According to vdW-DF2, PtAg3 [Pm-3m, #221] (uniaxial strain ε = -1% along [001]) (remark: without LO-TO splitting) has a top zone-centre optical mode of 143 cm⁻¹.

According to r2SCAN, Cu4Zn2SiGeS8 [Pm] has a volume per atom of 18.2 Å^3/atom.

According to r2SCAN, bcc elemental lithium (uniaxially strained by +2.4% along [001], zero transverse strain) has a resistivity–mean free path product in the basal plane of 9.803 10⁻¹⁶ Ω m², a (ρλ)_c of 9.807 10⁻¹⁶ Ω m², a total energy per atom referenced to zero strain of 0.385 meV/atom and a uniaxial stress (tension positive) of 0.272 GPa.

At the revTPSS level, O3-LiMoO2 (P = 2 GPa) shows a volume per atom of 8.9 Å^3/atom.

At the PBEsol level, Mg3ScGaO6 [R3m, #160] shows an E_form of -2.72 eV/atom.

According to vdW-DF-cx, Ge2Si [I-4m2, #119] (shear strain of +1.5% between the [001] and [110] directions) has a calculated band-gap energy of 0.41 eV.

At the LAK level, φ-AgIn2 [I4/mcm] (-3% biaxial strain in the (001) plane) shows a calculated band-gap energy of 0.00 eV. In experiments on unstrained AgIn2 (C16, I4/mcm), the band gap is 0 eV (a metal, no gap).

At the r2SCAN level, ordered BaZn2AlSi0.5Ge0.5 [Amm2, #38] (uniaxial strain ε = -2.25% along [001]) shows a lowest optical phonon frequency at Γ (imaginary shown as negative) of 53.24 cm⁻¹.

According to PET-MAD-S 1.6 (machine-learned potential), Sc2Te [P63/mmc] has a B_0 of 57 GPa.

According to MACE-MPA-0 (machine-learned potential), LaZr3N4 [Cmmm, #65] has a G_VRH of 113.0 GPa, an aggregate Young's modulus Y (VRH) of 284.9 GPa, a Hill-averaged Poisson ratio of 0.261, a speed of sound (longitudinal, polycrystalline) of 6.957 km s⁻¹, a v_t (polycrystal) of 3.959 km s⁻¹ and an elastic Debye temperature θ_D of 550.4 K.

According to PBEsol, CaY2SnN [P4/mmm, #123] has a resistivity–mean free path product in the basal plane of 21.43 10⁻¹⁶ Ω m², a (ρλ)_c of 24.36 10⁻¹⁶ Ω m², a Hill-averaged Poisson ratio of 0.202, a speed of sound (longitudinal, polycrystalline) of 5.598 km s⁻¹, a v_t (polycrystal) of 3.422 km s⁻¹ and an elastic Debye temperature θ_D of 404.1 K.

According to PBEsol, Ti3Mn2Fe [P4/mmm, #123] has a magnetic moment of 0.17 μB per atom.